First-principles data

When RuCoB2 in No. 11 is calculated with PBEsol, the mean distance from the Ru site to its 7 nearest neighbours is 2.212 Å.